Computed values

Ir4Ga3Si in P4/mmm was studied in DFT-HSE06, where its volume equals 13.7 Å³ per atom.
Within PET-OMat-S (machine-learned potential), Be₂Cd₂S₃Te in R3m, no. 160 is found to have a volume of 22.3 Å³ per atom.
CdI2-type SiS₂ (under uniaxial strain of +1% in the [112̄0] direction, other dimensions fixed) was studied in rVV10, where its energy relative to the unstrained cell equals 1.052 meV/atom and its uniaxial stress, positive in tension equals 1.778 GPa.
Within DFT-PBEsol, KGeO₃ in P4mm, no. 99 (remark: without LO-TO splitting) is found to have a highest zone-center phonon frequency of 752 cm⁻¹.
Pd₇Ni in Fm3̄m, no. 225 was studied in DFT-PBEsol, where its bulk modulus equals 203 GPa.
SrCaTe₆ in P4̄, no. 81 was studied in AM05, where its formation energy equals -0.78 eV per atom.
Sr₄Zr₃PbO₁₂ in P1̄, no. 2 was studied in DFT-PBEsol, where its formation energy equals -2.99 eV per atom.
K₂TiCl₂I₄ in C2/m, no. 12 (same cell size and shape as K₂HfCl₂I₄) was studied in DFT-r2SCAN, where its mean distance to the nearest neighbour equals 2.753 Å and its mean distance from the Ti site to its 2 nearest neighbours equals 2.310 Å.
Within SCAN, Li3InAl2Se6 in I-4 is found to have a computed smallest direct gap of 2.845 eV.
Within DFT-PBEsol, La₂O₂Te in P3̄m1, no. 164 is found to have a formation energy of -2.95 eV per atom.
La₄SnSe₃ in I4/mmm, no. 139 was studied in DFT-r2SCAN, where its lattice constant a equals 6.246 Å, its lattice constant c equals 12.49 Å, its density equals 6.209 g/cm³, its mean distance to the nearest neighbour equals 3.106 Å and its mean distance from Se to its 6 nearest neighbours equals 3.118 Å.
MoF₅ in C2/c, no. 15 was studied in r²SCAN+rVV10, where its computed band gap equals 0.46 eV.